Calculated properties

* In3Au2Li3 (space group R3m): a learned potential, at 300 K with vibrations, on a structure that the potential relaxed and DFT didn't volume at 300 K with vibrations by a learned potential 17.81 Å³ per atom
* β-SeO2 (space group Pmc21): r2SCAN+rVV10 bulk modulus 31 GPa
* Cr5GaSe8 (space group F-43m): PBEsol+DMFT at 600 K with a fixed double counting, paramagnetic paramagnet's gap by DMFT 0.5 eV, largest instantaneous local moment along one axis by DMFT 4.54 μB, lasting local moment by DMFT 4.47 μB
* VCa2O3 (space group P-3m1): DFT-HSE06 volume 12.3 Å³/atom